Simulation summary

TaRuCoAl (space group F-43m), Si substituting for Al, 1 in 8 by vdW-DF2 (remark: doubtful: it includes the strain energy of another functional's geometry) -> substitution energy 1.3 eV
Ru3Sn7 (space group Im-3m), indium substituting for tin (7-fold site), site fraction 1/28 by DFT-PBEsol (remark: doubtful) -> substitution energy 0.7 eV
Cd3S2Se (space group Fdd2), chlorine substituting for selenium, site fraction 1/4 by DFT (r2SCAN) -> substitution energy 0.6 eV
TiW6 (space group R-3m), hafnium substituting for titanium, site fraction 1/4 by optPBE-vdW (remark: doubtful: it includes the strain energy of another functional's geometry) -> substitution energy 0.5 eV